| formula | space group | system | functional | remark | result |
|---|---|---|---|---|---|
| m-hafnium oxide | - | substitutional nitrogen on the oxygen site, oxygen site having 3 hafnium neighbours, mean distance 2.08 Å, excess of spin-up over spin-down worth 1 μB at charge +2 and 0 μB at charge +1, charge +2 relaxed to a metastable form | HISS | one charge is never the lowest (negative U); such values missed their lab check | relaxation energy in charge state +2, from the equilibrium geometry of charge state +1 1.47 eV; Huang–Rhys S of the final charge state +2 after a vertical transition at the geometry of charge state +1 36; effective phonon energy at charge +2, +2/+1 configuration coordinate 37 meV; relaxation energy in charge state +1, from the equilibrium geometry of charge state +2 1.49 eV; Huang–Rhys S of the final charge state +1 after a vertical transition at the geometry of charge state +2 35; effective phonon energy at charge +1, +2/+1 configuration coordinate 38 meV |
| β-Si3N4 | P63/m | interstitial Fe, net spin 3 μB at charge -1 and 2 μB at charge -2, in a metastable form at charge -1 | HSE06 | such values missed their lab check | relaxation energy in charge state -1, from the equilibrium geometry of charge state -2 1.28 eV; Huang–Rhys S of the final charge state -1 after a vertical transition at the geometry of charge state -2 32; effective phonon energy at charge -1, -1/-2 configuration coordinate 35 meV; relaxation energy in charge state -2, from the equilibrium geometry of charge state -1 1.22 eV; Huang–Rhys S of the final charge state -2 after a vertical transition at the geometry of charge state -1 29; effective phonon energy at charge -2, -1/-2 configuration coordinate 37 meV |
| α-Al2O3 | R-3c | interstitial Ru, net spin 2 μB at charge 0 and 1 μB at charge -1 | HISS | the spin is unsure; a lower electronic state was found; one charge is never the lowest (negative U); from an extrapolated curve; such values missed their lab check | relaxation energy in charge state -1, from the equilibrium geometry of charge state 0 3.40 eV |
| c-silicon | - | rhenium at an interstitial site, total magnetic moment 0 μB for q = +1 and 1 μB for q = 0 | HISS | such values missed their lab check | relaxation energy in charge state +1, from the equilibrium geometry of charge state 0 0.02 eV; Huang–Rhys S of the final charge state +1 after a vertical transition at the geometry of charge state 0 0.69; effective phonon energy at charge +1, +1/0 configuration coordinate 32 meV; relaxation energy in charge state 0, from the equilibrium geometry of charge state +1 0.02 eV; Huang–Rhys S of the final charge state 0 after a vertical transition at the geometry of charge state +1 0.67; effective phonon energy at charge 0, +1/0 configuration coordinate 32 meV |
| α-gallium nitride | - | substitutional silicon on the nitrogen site, overall spin moment 1 μB when the defect charge is +2, 2 μB when it is +1, metastable arrangement when it is +2 | HISS | one charge is never the lowest (negative U); the same atoms are lower as another defect; such values missed their lab check | relaxation energy in charge state +2, from the equilibrium geometry of charge state +1 0.50 eV; Huang–Rhys S of the final charge state +2 after a vertical transition at the geometry of charge state +1 13; effective phonon energy at charge +2, +2/+1 configuration coordinate 31 meV; relaxation energy in charge state +1, from the equilibrium geometry of charge state +2 0.63 eV; Huang–Rhys S of the final charge state +1 after a vertical transition at the geometry of charge state +2 15; effective phonon energy at charge +1, +2/+1 configuration coordinate 38 meV |
| 4H-SiC | P63mc | vanadium (V, which isn't a vacancy) on Si's site, on the quasi-cubic site of Si, net spin 1 μB at charge 0 and 2 μB at charge -1 | HISS | such values missed their lab check | relaxation energy in charge state 0, from the equilibrium geometry of charge state -1 0.43 eV; Huang–Rhys S of the final charge state 0 after a vertical transition at the geometry of charge state -1 4.8; effective phonon energy at charge 0, 0/-1 configuration coordinate 85 meV; relaxation energy in charge state -1, from the equilibrium geometry of charge state 0 0.43 eV; Huang–Rhys S of the final charge state -1 after a vertical transition at the geometry of charge state 0 4.9; effective phonon energy at charge -1, 0/-1 configuration coordinate 83 meV |
| IGZO | P2/m, No. 10 | oxygen-site vacancy complexed with substitutional silicon on the gallium site, ordered-cation cell, O site, neighbours 2 Ga + 2 Zn, d_avg = 1.99 Å, M = 1 μB (q = +2), M = 0 μB (q = +1), metastable at q = +2 | r²SCAN | one charge is never the lowest (negative U); the pair isn't bound at some charges; such values missed their lab check | relaxation energy in charge state +2, from the equilibrium geometry of charge state +1 1.11 eV; Huang–Rhys S of the final charge state +2 after a vertical transition at the geometry of charge state +1 56; effective phonon energy at charge +2, +2/+1 configuration coordinate 16 meV; relaxation energy in charge state +1, from the equilibrium geometry of charge state +2 1.06 eV; Huang–Rhys S of the final charge state +1 after a vertical transition at the geometry of charge state +2 44; effective phonon energy at charge +1, +2/+1 configuration coordinate 20 meV |
| quartz (silica) | P3221, No. 154 | substitutional fluorine on the oxygen site, total magnetic moment 0 μB for q = +1 and 1 μB for q = 0 | HISS | one charge is never the lowest (negative U); such values missed their lab check | relaxation energy in charge state +1, from the equilibrium geometry of charge state 0 3.42 eV |
| diamond-cubic germanium | Fd-3m, No. 227 | oxygen at a substitutional site, total magnetic moment 0 μB for q = 0 and 1 μB for q = -1 | DD-r2SCAN | it has rearranged away from the named sites; such values missed their lab check | relaxation energy in charge state 0, from the equilibrium geometry of charge state -1 0.08 eV; Huang–Rhys S of the final charge state 0 after a vertical transition at the geometry of charge state -1 7.2; effective phonon energy at charge 0, 0/-1 configuration coordinate 11 meV; relaxation energy in charge state -1, from the equilibrium geometry of charge state 0 0.09 eV; Huang–Rhys S of the final charge state -1 after a vertical transition at the geometry of charge state 0 7.9; effective phonon energy at charge -1, 0/-1 configuration coordinate 12 meV |